Computed values

According to r²SCAN, CaInO₂ (P4/mmm, No. 123) has a density of 5.42 g/cm³, a cohesive energy of 4.65 eV/atom and a states at Fermi level of 0.196 per eV per atom.
At the rev-vdW-DF2 level, GeSiBr (P6₃/mmc, No. 194) shows a density of 3.84 g/cm³ and an energy above competing phases of 47 meV/atom.
At the r²SCAN level, SrY5P2S4 (P-3m1) shows a density of 4.42 g/cm³, an energy above competing phases of 15 meV/atom, a cohesive energy of 5.62 eV/atom and a states at Fermi level of 0.32 per eV per atom.
At the r²SCAN level, ScZr₆N₈ (Fm3̄m, No. 225) shows a density of 6.25 g/cm³, an energy above competing phases of 28 meV/atom, a cohesive energy of 7.00 eV/atom and a states at Fermi level of 0.16 per eV per atom.